Calculated properties

Crystal & Symmetry & Case & Method & Remark & Result \\
\hline
Cu2 O1 & Pn-3m & +3% shear deformation between [110] and [001] & HSE06 & - & average nearest-neighbor distance ⟨dNN⟩ 1.853 Å; shortest Cu–X distance (X in the first shell) 1.851 Å; longest center-to-vertex distance in the Cu coordination polyhedron 1.857 Å \\
S1 Se3 Sr5 Te1 & Cm & - & PET-MAD-S 1.6 (machine-learned potential) & - & transverse sound velocity vt of the polycrystalline aggregate 2.537 km/s; θD from the mean sound velocity 265.1 K \\
Cr1 F6 Sr1 & R-3 & - & PBEsol & doubtful: it relaxed to a cell whose proportions differ from the given one's by over 8% & lowest optical phonon frequency at Γ (imaginary shown as negative) 56.24 cm^-1 \\
Cu1 Ge1 Ti2 & P4/mmm & (001)-plane biaxial strain: +1% & r²SCAN & - & out-of-plane strain normal to (001) -1.262 % \\
In1 Sc1 Zn2 & P4/mmm & - & LDA & - & volume 17.2 A^3/atom \\
Si2 Ti1 Zr2 & P4/mbm & lattice parameters set to TiTa2Si2 values & r²SCAN & - & DOS near EF (about ±0.2 eV) 0.844 states/eV per atom \\
Cu1 In2 Sn2 & Fmm2 & - & PBEsol & - & DOS near EF (about ±0.4 eV) 0.459 states/eV per atom; highest zone-center phonon frequency of the computed cell 142.8 cm^-1 \\
Sc3Ir2Ag & P4/mmm & - & HSE06 & doubtful & DOS near EF (about ±0.2 eV) 0.274 states/eV per atom \\